* Sc3Sb2Se [Immm]: DFT (r2SCAN) elastic modulus c44 32.9 GPa, elastic modulus c55 71.2 GPa, elastic modulus c66 35.0 GPa
* ordered SiTe1.5S0.5 [Cm]: r2SCAN+rVV10 (remark: elastically unstable) elastic modulus c46 1.1 GPa
* AlZn2Ti [P4/mmm]: DFT (r2SCAN) elastic modulus c11 207 GPa, elastic modulus c12 72.0 GPa, elastic modulus c13 71.2 GPa, elastic modulus c33 199 GPa, elastic modulus c44 91.9 GPa, elastic modulus c66 96.9 GPa
* ordered VW0.5Mo0.5 [Fm-3m]: DFT (r2SCAN) elastic modulus c11 397 GPa, elastic modulus c12 173 GPa, elastic modulus c44 42.5 GPa
* ordered TiGe1.5Si0.5 [Pmma]: DFT (r2SCAN) elastic modulus c44 80.8 GPa, elastic modulus c55 96.5 GPa, elastic modulus c66 109 GPa
* changchengite (IrBiS): DFT (r2SCAN) elastic modulus c11 273 GPa, elastic modulus c12 69.4 GPa, elastic modulus c44 70.8 GPa
* Sc4TeS2 [Cmcm]: DFT (r2SCAN) elastic modulus c44 16.0 GPa, elastic modulus c55 44.6 GPa, elastic modulus c66 72.3 GPa
* Ca3AuSn2 [P4/mmm]: DFT (r2SCAN) elastic modulus c11 76.6 GPa, elastic modulus c12 25.3 GPa, elastic modulus c13 34.0 GPa, elastic modulus c33 86.6 GPa, elastic modulus c44 29.5 GPa, elastic modulus c66 22.0 GPa
* VNb3O8 [Cm]: r2SCAN+U elastic modulus c44 38.0 GPa, elastic modulus c55 38.8 GPa, elastic modulus c66 38.4 GPa, elastic modulus c15 2.1 GPa, elastic modulus c25 0.4 GPa, elastic modulus c35 6.8 GPa
* IrRh5Mo2 [Amm2]: DFT (r2SCAN) elastic modulus c44 162 GPa, elastic modulus c55 135 GPa, elastic modulus c66 130 GPa
* ErBa2Cl7 [P21/c]: r2SCAN+rVV10 elastic modulus c11 47.9 GPa, elastic modulus c12 26.2 GPa, elastic modulus c13 24.4 GPa, elastic modulus c22 64.2 GPa, elastic modulus c23 33.7 GPa, elastic modulus c33 61.3 GPa
* Ru2MoMg [P4/mmm]: DFT (r2SCAN) elastic modulus c11 309 GPa, elastic modulus c12 169 GPa, elastic modulus c13 116 GPa, elastic modulus c33 250 GPa, elastic modulus c44 97.8 GPa, elastic modulus c66 123 GPa
* RhCu2Ba2F12 [P-1]: DFT (r2SCAN) elastic modulus c24 6.6 GPa, elastic modulus c25 0.6 GPa, elastic modulus c26 -6.9 GPa, elastic modulus c34 -0.5 GPa, elastic modulus c35 2.3 GPa, elastic modulus c36 -4.6 GPa
* K2Mo2O5(C2O4)2·2H2O [P21/c]: r2SCAN+U+rVV10 elastic modulus c46 -2.9 GPa
* ScIn7 [Fm-3m]: DFT (r2SCAN) elastic modulus c11 66.2 GPa, elastic modulus c12 44.9 GPa, elastic modulus c44 5.3 GPa
* Al8SiO14 [Pmc21]: DFT (r2SCAN) elastic modulus c11 366 GPa, elastic modulus c12 98.8 GPa, elastic modulus c13 73.4 GPa, elastic modulus c22 151 GPa, elastic modulus c23 67.8 GPa, elastic modulus c33 198 GPa
* Ca3AuGe3 [C2/m]: DFT (r2SCAN) elastic modulus c11 102 GPa, elastic modulus c12 31.0 GPa, elastic modulus c13 24.8 GPa, elastic modulus c22 129 GPa, elastic modulus c23 30.9 GPa, elastic modulus c33 109 GPa
* SnLa2SrO6 [R3]: DFT (r2SCAN) elastic modulus c11 215 GPa, elastic modulus c12 115 GPa, elastic modulus c13 70.6 GPa, elastic modulus c33 104 GPa, elastic modulus c44 49.0 GPa, elastic modulus c14 -2.2 GPa
* Al4MnSr [Pmma]: DFT (r2SCAN) elastic modulus c44 49.8 GPa, elastic modulus c55 36.9 GPa, elastic modulus c66 71.2 GPa
* HfNbRh6 [P4/mmm]: DFT (r2SCAN) elastic modulus c11 470 GPa, elastic modulus c12 114 GPa, elastic modulus c13 186 GPa, elastic modulus c33 402 GPa, elastic modulus c44 181 GPa, elastic modulus c66 106 GPa
* HfScCa2As4 [P2/m]: DFT (r2SCAN) elastic modulus c46 20.6 GPa
* GaPd8Ge2 [C2/m]: DFT (r2SCAN) elastic modulus c44 43.4 GPa, elastic modulus c55 25.6 GPa, elastic modulus c66 38.6 GPa, elastic modulus c15 -14.5 GPa, elastic modulus c25 11.4 GPa, elastic modulus c35 4.0 GPa
* Ag3In(AsO4)2 [C2/m]: DFT (r2SCAN) elastic modulus c44 13.8 GPa, elastic modulus c55 18.1 GPa, elastic modulus c66 15.5 GPa, elastic modulus c15 10.1 GPa, elastic modulus c25 8.5 GPa, elastic modulus c35 2.2 GPa
* Al2GaZn [P4/mmm]: DFT (r2SCAN) elastic modulus c11 117 GPa, elastic modulus c12 69.9 GPa, elastic modulus c13 58.7 GPa, elastic modulus c33 128 GPa, elastic modulus c44 21.5 GPa, elastic modulus c66 24.3 GPa
* Ga2La4N [C2/m]: DFT (r2SCAN) elastic modulus c11 63.0 GPa, elastic modulus c12 37.5 GPa, elastic modulus c13 45.7 GPa, elastic modulus c22 77.4 GPa, elastic modulus c23 44.8 GPa, elastic modulus c33 87.4 GPa
* In2ZrMg [P4/mmm]: DFT (r2SCAN) elastic modulus c11 147 GPa, elastic modulus c12 36.4 GPa, elastic modulus c13 52.0 GPa, elastic modulus c33 151 GPa, elastic modulus c44 55.6 GPa, elastic modulus c66 56.3 GPa
* La8NiCu2 [C2/m]: DFT (r2SCAN) elastic modulus c44 17.9 GPa, elastic modulus c55 6.7 GPa, elastic modulus c66 22.8 GPa, elastic modulus c15 2.4 GPa, elastic modulus c25 0.4 GPa, elastic modulus c35 -4.7 GPa
* MnCa2N2 [C2/m]: DFT (r2SCAN) elastic modulus c11 155 GPa, elastic modulus c12 43.6 GPa, elastic modulus c13 53.6 GPa, elastic modulus c22 185 GPa, elastic modulus c23 43.1 GPa, elastic modulus c33 152 GPa
* Ba4Ir2CuZn [P-6m2]: r2SCAN+rVV10 elastic modulus c11 63.4 GPa, elastic modulus c12 34.1 GPa, elastic modulus c13 7.1 GPa, elastic modulus c33 25.7 GPa, elastic modulus c44 1.1 GPa
* ordered CaSe0.5S0.5 [P4/nmm]: DFT (r2SCAN) elastic modulus c11 106 GPa, elastic modulus c12 40.5 GPa, elastic modulus c13 21.6 GPa, elastic modulus c33 125 GPa, elastic modulus c44 32.6 GPa, elastic modulus c66 51.7 GPa
* IrCo4 [I4/m]: DFT (r2SCAN) elastic modulus c16 -40.6 GPa
* CaPd2Zn [R-3m]: DFT (r2SCAN) elastic modulus c11 135 GPa, elastic modulus c12 55.5 GPa, elastic modulus c13 26.1 GPa, elastic modulus c33 69.6 GPa, elastic modulus c44 17.1 GPa, elastic modulus c14 9.0 GPa